phosphosilicate glass (PSG) with P:Si = 1:8 (Si<sub>32</sub>P<sub>4</sub>O<sub>74</sub> model), one Ne atom, at the minimum-energy site of one simulation cell, centre 2.93 Å from the closest atom of the guest-free glass, closest contact Ne···O = 2.94 Å | PBE0-D3(BJ) on r2SCAN+rVV10 geometries (remark: not checked against measurements; the glass is a bond-switching model) | solution energy (from the free gas, negative if bound) -0.08 eV
Ti<sub>3</sub>SiC<sub>2</sub> (P6<sub>3</sub>/mmc, no. 194), substitutional Co on the Si site (CoSi) | r2SCAN (remark: not checked against measurements) | solution energy (against bulk Co and bulk Si) 1.21 eV
single In atom inserted into an amorphous SiN:H network with 20 at.% H, q = 0, average of the lowest-energy sites of the cells | PBEsol on r2SCAN geometries (remark: not checked against measurements; the glass is a bond-switching model; the guest binds to a flaw of the glass in some cells) | solution energy (against bulk In) 1.87 eV | solution energy (against a free In atom) -0.86 eV
glassy SiO<sub>2</sub> of low density, one Xe atom, at the minimum-energy site of one simulation cell, centre 3.72 Å from the closest atom of the guest-free glass, closest contact Xe···O = 3.74 Å | r2SCAN+rVV10 (remark: not checked against measurements; the glass is a bond-switching model) | solution energy (from the free gas, negative if bound) -0.35 eV | zero-point correction to the solution energy 0.00 eV
B- and P-doped silica glass with B:P:Si = 3:2:14 (simulated as Si<sub>28</sub>B<sub>6</sub>P<sub>4</sub>O<sub>75</sub>), one Cl2 molecule, at the minimum-energy site of one simulation cell, centre 2.73 Å from the closest atom of the guest-free glass, closest contact Cl···O = 2.93 Å | PBE0-D3(BJ) on r2SCAN+rVV10 geometries (remark: not checked against measurements; the glass is a bond-switching model) | solution energy (from the free gas, negative if bound) -0.37 eV
methylated silica glass (SiCOH) with three Si atoms for every two methyl groups (simulation cell Si<sub>27</sub>C<sub>18</sub>O<sub>45</sub>H<sub>54</sub>), one H2 molecule, lowest-energy site in one cell, centered 2.83 Å from the nearest atom of the pristine glass, shortest H–H contact 2.81 Å | r2SCAN+rVV10 (remark: not checked against measurements; the glass is a bond-switching model) | solution energy (from the free gas, negative if bound) -0.14 eV | zero-point correction to the solution energy 0.05 eV
added Cd atom in a-Al<sub>2</sub>O<sub>3</sub>, charge state +1, E<sub>F</sub> at midgap, averaged over the lowest-energy site of each cell | DD-PBE0 on r2SCAN geometries (remark: not checked against measurements; a learned potential made the glass) | solution energy (against a free Cd atom) 0.74 eV
TiN (Fm-3m, no. 225), hydrogen trapped by the nitrogen vacancy, N vacancy creation plus H insertion beside 6 Ti, chemical potentials set by H<sub>2</sub> gas and pure nitrogen | PBEsol on rescaled r2SCAN geometries (remark: not checked against measurements) | solution energy (without zero-point energy) 2.27 eV | solution energy (with zero-point energy from r2SCAN) 2.30 eV
MoC (P-6m2, no. 187), Cu interstitial (Cu<sub>i</sub>) | optB86b-vdW on r2SCAN geometries (remark: not checked against measurements) | solution energy (against bulk Cu) 5.86 eV
amorphous hydrogenated silicon carbonitride (a-SiCN:H) containing 39 at.% hydrogen (Si<sub>36</sub>N<sub>22</sub>C<sub>28</sub>H<sub>54</sub> model), one Ne atom, at the minimum-energy site of one simulation cell, centre 2.72 Å from the closest atom of the guest-free glass, closest contact Ne···H = 2.73 Å | PBE0-D3(BJ) on r2SCAN+rVV10 geometries (remark: not checked against measurements; the glass is a bond-switching model) | solution energy (from the free gas, negative if bound) -0.07 eV
vitreous Si<sub>4</sub>O<sub>5</sub>N<sub>2</sub>, one H2O molecule, at the minimum-energy site of one simulation cell, centre 2.26 Å from the closest atom of the guest-free glass, closest contact H···O = 2.05 Å | r2SCAN+rVV10 (remark: not checked against measurements; a learned potential made the glass; for the intact gas, which may also react with the glass) | solution energy (from the free gas, negative if bound) -0.81 eV | zero-point correction to the solution energy 0.13 eV
Ti<sub>5</sub>Si<sub>3</sub> (P6<sub>3</sub>/mcm, no. 193), Ta interstitial (Ta<sub>i</sub>) | PBEsol on r2SCAN geometries (remark: not checked against measurements; it pushes an atom of Ti off its site) | solution energy (against bulk Ta) 2.76 eV